Computed values

Crystal & System & Method & Remark & Energy relative to 0.5 perovskite SrTiO3 + 0.75 rutile TiO2 [meV per formula unit] \\
\hline
perovskite SrTiO$_{3}$ with 1 Ti substituting for Sr and 1 Sr vacancy per 4 formula units & lowest arrangement found, stress-free & PBEsol & not checked against measurements & 337.5 \\